Simulation summary

With r2SCAN on HSE06 geometries, we obtain for a N substitutional on O in cubic indium(III) oxide (charge +3, spin 1, about C1 symmetry, nucleus: In with 5 O at 2.09 to 2.17 Å, 2.58 Å from the atom with the most spin) a quadrupole coupling eQVzz/h of ¹¹⁵In of 196 MHz and a net spin on the atom (in its Voronoi cell) of 0.012 electrons.
With hybrid DFT (HSE06), we obtain for N on O's site next to a vacancy of O in InGaZnO4 (P2/m) (Ga and Zn ordered in rows, charge 0, spin 1/2, on the O site with 2 Ga and 2 Zn at a mean 1.99 Å and the O site with 2 Ga and 2 Zn at a mean 2.03 Å, about C1 symmetry, nucleus: In with 6 O at 2.16 to 2.24 Å, 4.85 Å from the atom with the most spin) (remark: this charge is never the stable one) a quadrupole coupling eQVzz/h of ¹¹⁵In of 187 MHz, a field-gradient asymmetry η of 0.54, a net spin on the atom (in its Voronoi cell) of 0.002 electrons and a net s spin on the atom (in its PAW sphere) of 0.001 electrons.